r2SCAN run on Au4 Ba2 Ge3 Mg1 (No. 115) finished: ħω_p (intraband, unscreened) = 4.04 eV, lowest unscreened intraband plasma energy over electric-field directions = 3.41 eV, lowest plasmon excitation energy = 11.52 eV, solar energy absorption of an opaque layer = 43 %, visible light transmittance of a 10 nm film = 25 %, hyperbolic window width = 0.00 eV
r2SCAN run on Ca1 In2 La1 (No. 139) finished: ħω_p (intraband, unscreened) = 2.55 eV, lowest unscreened intraband plasma energy over electric-field directions = 2.42 eV, lowest plasmon excitation energy = 11.65 eV, −ε′/ε″ (633 nm) = 0.21, solar energy absorption of an opaque layer = 43 %, visible light transmittance of a 10 nm film = 29 %